Calculated properties

compound & symmetry & system & functional & calculated energy gap [eV] \\
\hline
Ru2LaSi2N(100) surface & I4/mmm & 4.1 Å thick film & HSE06 hybrid DFT & 0.00 \\